We ran hybrid DFT (HSE06) on ZrSiSe (P4/nmm) and found that its calculated band gap is 0.00 eV.